Computed values

With DFT-r2SCAN, we obtain for SrZnS2O8 (P-3) an E_form of -2.02 eV/atom.

Calculations on orthorhombic magnesium platinum silicide MgPtSi (Pnma) with DFT (LDA) (remark: doubtful: it includes the strain energy of another functional's geometry) yield an E_form of -0.75 eV/atom.

With optB86b-vdW, we obtain for orthorhombic scandium silver selenide ScAgSe2 (P2_12_12_1) (remark: doubtful: it includes the strain energy of another functional's geometry) an E_form of -1.09 eV/atom.

With DFT-HSE06, we obtain for Ga2F3 (C2/m) (remark: doubtful: it includes the strain energy of another functional's geometry) an E_form of -2.05 eV/atom.

With rev-vdW-DF2, we obtain for C14 TiCr2 (P6_3/mmc) (remark: doubtful: it includes the strain energy of another functional's geometry) an E_form of -0.09 eV/atom.

Calculations on CsBaAs (P-62m) with DFT-r2SCAN yield an E_form of -0.73 eV/atom.

Calculations on Y5PAs4 (Immm) with MS-PBEl (remark: doubtful: it includes the strain energy of another functional's geometry) yield an E_form of -1.66 eV/atom.

With DFT-PBEsol, we obtain for tetragonal barium scandium nitride Ba2ScN4 (I4/mmm) an E_form of -0.11 eV/atom.

Calculations on Sr2CrTaO6 (Fm-3m) (spins ferromagnetic) with LAK (remark: doubtful: it includes the strain energy of another functional's geometry) yield an E_form of -3.22 eV/atom.

Calculations on TiTaMo5 (Fmm2) with DFT (LDA) (remark: doubtful: it includes the strain energy of another functional's geometry) yield an E_form of -0.05 eV/atom.

With DFT (LDA), we obtain for Sr2GeS4 (P21/m) (remark: doubtful: it includes the strain energy of another functional's geometry) an E_form of -1.53 eV/atom.

With vdW-DF2, we obtain for ZrPt2S2Se4 (P3m1) an E_form of -0.77 eV/atom.

With MACE-MPA-0 (machine-learned potential), we obtain for tetragonal strontium cobalt hydride Sr2CoH5 (I4mm) an E_form of -0.53 eV/atom.

Calculations on trigonal B4 N1 P2 Sb1 (P3m1) with rSCAN (remark: doubtful: it includes the strain energy of another functional's geometry) yield an E_form of 0.15 eV/atom.

With rev-vdW-DF2, we obtain for rhombohedral rhenium titanium sulfide ReTiS4 (R3m) an E_form of -0.89 eV/atom.

Calculations on YFeIn (C2/m) with PET-OMat-S (machine-learned potential) yield an E_form of -0.20 eV/atom.

Calculations on monoclinic Hf4Pt3Ag intermetallic (Pm) with DFT-PBEsol yield an E_form of -0.82 eV/atom.

Calculations on tetragonal LaPt2Zn2 intermetallic (I4/mmm) with DFT-HSE06 yield an E_form of -0.93 eV/atom.

Calculations on orthorhombic NdNi10Ga3 intermetallic (Fmm2) with DFT-PBE yield an E_form of -0.33 eV/atom.

With DFT-r2SCAN, we obtain for Ta3Ru3Cu4 (P3m1) an E_form of 0.27 eV/atom.

Calculations on rhombohedral chromium molybdenum germanide Cr3Mo3Ge2 (R32) with DFT-r2SCAN (remark: doubtful: it includes the strain energy of another functional's geometry) yield an E_form of 0.00 eV/atom.

Calculations on tetragonal V3NbRu2 intermetallic (P4/mmm) with SevenNet-l3i5 (machine-learned potential) yield an E_form of -0.22 eV/atom.

Calculations on TiP2O6F2 (P-3) with DFT-r2SCAN (remark: doubtful: it includes the strain energy of another functional's geometry) yield an E_form of -2.84 eV/atom.

Calculations on monoclinic barium calcium copper arsenide BaCaCu8As4 (C2/m) with DFT-HSE06 (remark: doubtful: it includes the strain energy of another functional's geometry) yield an E_form of -0.40 eV/atom.